DFT results

CaF2-type nickel disilicide, In dopant on a Si site, 1 in 16 by r2SCAN meta-GGA => electronic DOS in a window of about ±0.4 eV centered on the Fermi energy 0.246 states/eV per atom
NbW2S4Se2 (space group Cm) by DFT (PBE) => electronic DOS in a window of about ±0.4 eV centered on the Fermi energy 0.307 states/eV per atom
NbSiC2 (space group P6_3mc), neutral Si-on-Nb antisite, 32-atom cell by r2SCAN meta-GGA => electronic DOS in a window of about ±0.4 eV centered on the Fermi energy 0.348 states/eV per atom
SnTaS2Se2 (space group Pm), Cl dopant on a Se site (next to 2 Sn and 1 Ta), 1 in 8 by rev-vdW-DF2 => electronic DOS in a window of about ±0.4 eV centered on the Fermi energy 0.306 states/eV per atom
WNbS2Se2 (space group P3m1) by PBE+D3(BJ) (remark: doubtful) => electronic DOS in a window of about ±0.4 eV centered on the Fermi energy 0.380 states/eV per atom
CoNiCu (space group P3m1) by DFT (PBE) => electronic DOS in a window of about ±0.4 eV centered on the Fermi energy 1.069 states/eV per atom, spin polarisation in the vicinity of the Fermi level -66.00 %, highest spin magnetic moment among all atomic sites 1.744 Bohr magnetons
LaPd2As2 (space group I4/mmm), Au substituting for Pd, 1 in 10 by r2SCAN meta-GGA => electronic DOS in a window of about ±0.4 eV centered on the Fermi energy 0.323 states/eV per atom
W2TiCN2 (space group P-6m2), neutral C-on-N antisite, 24-atom cell by DFT (PBEsol) => electronic DOS in a window of about ±0.4 eV centered on the Fermi energy 0.295 states/eV per atom
Sn7Zr10 (space group P-31m), Pb dopant on a Sn site (6-fold site), 1 in 14 by DFT (PBEsol) => electronic DOS in a window of about ±0.4 eV centered on the Fermi energy 0.664 states/eV per atom
RuNiSi4 (space group P4/mmm) by DFT (PBEsol) => electronic DOS in a window of about ±0.4 eV centered on the Fermi energy 0.325 states/eV per atom
B2 AuZn (space group Pm-3m), Ag substituting for Zn, 1 in 16 by DFT (PBE) => electronic DOS in a window of about ±0.4 eV centered on the Fermi energy 0.247 states/eV per atom
InTi3N4 (space group Pm-3m) by DFT (PBEsol) => electronic DOS in a window of about ±0.4 eV centered on the Fermi energy 0.453 states/eV per atom